Q: What does r2SCAN give for a FePt5Zn4(110) slab [P4/mmm] (7.9 Å thick layer)?
A: The net moment is 0.37 μB per atom.

Q: What does LDA give for a CoPtCu2(100) slab [I-4m2] (3.7 Å thick layer)?
A: The net moment is 0.56 μB per atom.

Task: estimate the LDA result for the (110) surface of Ru4FeGa5 [P4/mmm] (8.4 Å film).
Answer: net moment 0.22 μB per atom

Q: What does r2SCAN give for a SrMoF6(001) slab [Fm-3m] (13.0 Å thick layer)?
A: The net moment is 0.25 μB per atom.

Task: estimate the HSE06 result for a NaMn3O6(010) slab [C2/m] (16.9 Å thick layer).
Answer: net moment 0.90 μB per atom

Q: What does r2SCAN give for a Fe4CoPd2Ni(110) slab [P4mm] (3.7 Å thick layer)?
A: The net moment is 2.00 μB per atom.

Q: What does N12 give for a Co3Ni2(10-11) slab [R-3m] (8.5 Å thick layer)?
A: The net moment is 1.22 μB per atom.

Task: estimate the HISS result for an UPS(100) slab [P4/nmm] (5.6 Å thick layer).
Answer: net moment 0.78 μB per atom

Q: What does LDA give for a slab model of the (0001) surface of Rh (ca. 13 Å thick, outermost rhodium exchanged for nickel)?
A: The net moment is 0.29 μB per atom.

Task: estimate the PBEsol result for Co2AgAl2 [I4/mmm].
Answer: net moment 0.46 μB per atom

Task: estimate the MS-B86bl result for RuFeP2 [Pmc21].
Answer: net moment 0.03 μB per atom

Q: What does r²SCAN+rVV10 give for the (001) surface of Ca3CrN3 [Cmcm] (12.5 Å film) (remark: doubtful: the cells may be in different spin or electronic states, so their differences needn't come from the stated change)?
A: The net moment is 0.03 μB per atom.

Task: estimate the r2SCAN result for a MoCo2Pt(100) slab [I-4m2] (3.7 Å thick layer) (remark: doubtful: the run may have ended in a false, metastable or unconverged electronic or spin state).
Answer: net moment 0.87 μB per atom

Q: What does PBEsol give for a VMoTaO6(100) slab [P-421m] (7.1 Å thick layer)?
A: The net moment is 0.10 μB per atom.

Task: estimate the SOGGA result for Fe4Pt3Ni [P4/mmm].
Answer: net moment 1.61 μB per atom

Task: estimate the HSE06 result for a ZrTiSn(100) slab [I4/mmm] (7.9 Å thick layer) (remark: doubtful).
Answer: net moment 0.52 μB per atom

Task: estimate the HSE06 result for CaMn4Ge6 [I-42m].
Answer: net moment 0.95 μB per atom

Task: estimate the PBEsol result for LaCoSb2 [P4/nmm].
Answer: net moment 0.20 μB per atom

Q: What does HSE06 give for a Np2Rh2In(100) slab [P4/mbm] (3.7 Å thick layer)?
A: The net moment is 1.70 μB per atom.

Q: What does HSE06 give for a slab model of the (100) surface of Rb2NaMnF6 (ca. 12 Å thick, outermost fluorine exchanged for bromine) (remark: doubtful: the k-mesh, or the interpolation on it, may be too coarse)?
A: The net moment is 0.42 μB per atom.

Task: estimate the PBEsol result for the (010) surface of Co5PdNi6 [Cmmm] (15.7 Å film).
Answer: net moment 1.11 μB per atom

Q: What does PBEsol give for La3IrO7 [Cmcm]?
A: The net moment is 0.17 μB per atom.

Task: estimate the r2SCAN result for a Zr2VC(11-20) slab [P63/mmc] (4.8 Å thick layer) (remark: doubtful).
Answer: net moment 0.06 μB per atom

Task: estimate the PBEsol result for Cs2FeF4 [I4/mmm].
Answer: net moment 0.57 μB per atom